Formula	Symmetry	Case	Method	Remark	Result
ordered Ge$_{0.3}$Si$_{0.7}$	Imm2, orthorhombic	(001) biaxial strain, ε = +0.8%	GFN1-xTB (tight binding)	-	energy difference ΔE with respect to the unstrained lattice 1.088 meV atom⁻¹; mean biaxial stress (tension positive) 0.949 GPa
Na$_3$B$_2$Ta$_2$NbO$_{12}$	Amm2, orthorhombic	-	SevenNet-l3i5 (machine-learned potential)	without LO-TO splitting	maximum zone-center phonon frequency (no LO-TO splitting) 1339 1/cm